DFT results

Mg2HfZn6 [P6/mmm]
functional: PBEsol
E_f: -0.13 eV atom⁻¹